## baddeleyite (ZrO2), nearest-neighbor Ga_Zr–Nb_Zr pair, charge +1, spin 1/2, about C1 symmetry, nucleus: Zr with 7 O at 2.04 to 2.31 Å, 2.31 Å from the atom with the most spin
HSE06 results
remark: a lower, rearranged state exists; the isotropic part is numerically unsure by about 3 MHz; the isotropic part lacks core polarization
isotropic ⁹¹Zr HFCC: 9.19 MHz

## HfZrO4 [Pc], nearest-neighbor W_Hf–V_Zr pair, polar orthorhombic phase, Hf and Zr in alternate (001) planes, charge -3, spin 1/2, about C1 symmetry, nucleus: Zr with 7 O at 2.04 to 2.25 Å, 3.47 Å from the atom with the most spin
r2SCAN on HSE06 geometries results
remark: hardly checked against measurements for such a metal; the isotropic part is numerically unsure by about 3 MHz; the isotropic part lacks core polarization; in a test radical the isotropic part was over 25% off the all-electron value
isotropic ⁹¹Zr HFCC: -12.4 MHz